compound; theory; remark; me* [m0]
stannite CdCu2SiTe4; mBJ; doubtful; 0.27